First-principles data

TaNbCN (R3m) / r²SCAN / lattice constant a: 3.144 Å / lattice constant c: 15.47 Å / density: 11.28 g/cm³ / mean distance to the nearest neighbour: 2.187 Å
GaAlNP (P3m1) / r²SCAN-L / volume: 15.2 Å³/atom
TaGeP (P4/nmm) / PET-MAD-S 1.6 (machine-learned potential) / elastic constant C44: 62.81 GPa / Poisson's ratio (Hill average): 0.256 / longitudinal speed of sound in a polycrystal: 5.152 km/s / transverse speed of sound in a polycrystal: 2.949 km/s / elastic Debye temperature: 387.8 K
Ti$_{4}$SnC$_{2}$Se (P-6m2), on the lattice of Zr4SnC2Se / r²SCAN / calculated band gap: 0.00 eV
K$_{3}$La$_{3}$S$_{3}$TeSe$_{2}$ (Cm) / MACE-MPA-0 (machine-learned potential) / transverse speed of sound in a polycrystal: 2.140 km/s / elastic Debye temperature: 221.8 K
Pd$_{3}$Se$_{2}$ (R32) / PBEsol+SOC / density of states within about 0.2 eV of the Fermi level: 0.371 states/eV per atom
Cd$_{6}$Se$_{2}$TeS$_{3}$ (P1) / PBEsol / hole mass (harmonic mean over directions): 0.207 m_e / shear modulus (Hill average): 16.14 GPa / Young's modulus (Hill average): 44.01 GPa / Poisson's ratio (Hill average): 0.364 / longitudinal speed of sound in a polycrystal: 3.749 km/s
CaZrCu$_{2}$ (P4/mmm), on the lattice of CaZrIr2 / AM05 / density of states within about 0.2 eV of the Fermi level: 0.857 states/eV per atom
Bi$_{2}$S$_{2}$BrI (Pmm2), on the lattice of Lu2S2BrI / HSE06+D3 / mean distance to the nearest neighbour: 2.790 Å / mean distance from the Bi site to its 6 nearest neighbours: 2.813 Å
Au$_{2}$SiS$_{3}$ (Cmc2$_{1}$) / HSE06 / calculated smallest direct gap: 2.533 eV
TaIrCo (P6$_{3}$/mmc) / r²SCAN / volume: 13.8 Å³/atom
V$_{4}$GaGe (P4/mmm), -2% biaxial strain in the (001) plane / r²SCAN / lattice constant a: 3.090 Å / lattice constant c: 8.324 Å / density: 7.232 g/cm³ / mean distance to the nearest neighbour: 2.548 Å / shortest distance from V to its first shell of neighbours: 2.506 Å / longest distance from V to its first shell of neighbours: 3.090 Å
TiZr$_{2}$Al (I4/mmm), on the lattice of ScZr2Al / rev-vdW-DF2 / density of states within about 0.2 eV of the Fermi level: 1.074 states/eV per atom / mean Fermi velocity: 2.675 10⁵ m/s
Y2PdRh (P4/mmm) / HSE06 (remark: doubtful: it includes the strain energy of another functional's geometry) / formation energy: -1.03 eV/atom
Sr$_{2}$CuZnO$_{4}$ (P4/mmm), on the lattice of Ba2CuZnO4 / PBEsol+DMFT / largest lasting moment of a d shell in the paramagnet: 0.774 μB / largest instantaneous moment of a d shell: 0.912 μB
CaCd2Zn2Te5 (R3m) / HSE06 / formation energy: -0.76 eV/atom
NbTaAl$_{2}$ (Cmmm) / rev-vdW-DF2 (remark: doubtful: it includes the strain energy of another functional's geometry) / formation energy: -0.24 eV/atom
Cu$_{2}$CdSiTe$_{3}$Se (Cm) / PBEsol (remark: doubtful: the gap is so narrow that the bands may be inverted) / mean electron effective mass: 0.05 m_e
Rb$_{2}$Li$_{2}$Cd$_{2}$SeS$_{3}$ (C2) / PBEsol / hole mass (harmonic mean over directions): 0.631 m_e / shear modulus (Hill average): 13.63 GPa / Young's modulus (Hill average): 34.87 GPa / highest zone-centre vibration of the computed cell: 361.4 cm⁻¹ / energy of mixing from RbLiCdS2 and RbLiCdSe2 in the I-4m2 structure: 2.575 meV/atom / Poisson's ratio (Hill average): 0.279
Zr3Ga (Pm-3n) / LDA / volume: 19.5 Å³/atom
Ir2RhAl3 (Cmmm) / HISS+SOC / density of states within about 0.2 eV of the Fermi level: 0.121 states/eV per atom
InGa2AlP4 (P-42m) / HSE06 / calculated band gap: 2.22 eV
BaZnGa$_{2}$Al (I-4m2), +2% uniaxial strain along [001] / MS-PBEl / calculated band gap: 0.00 eV
TiMn2O6 (P-31m) / PBEsol (remark: not the ground state; doubtful) / mean electron effective mass: 2.65 m_e